First-principles data

## monolayer of MoS2, one impact of a neutral 25 eV Ne atom, incident along the normal, on a line that passes 1.44 Å from S at the top and 1.89 Å from S at the top, slab at 0 K
r²SCAN molecular dynamics results
remark: one trajectory, not a mean
closest approach of the projectile to any Mo atom: 1.73 Å
closest approach of the projectile to any S atom: 1.67 Å
greatest recoil energy of any of the slab's S atoms: 2.34 eV
greatest recoil energy of any of the slab's Mo atoms: 2.14 eV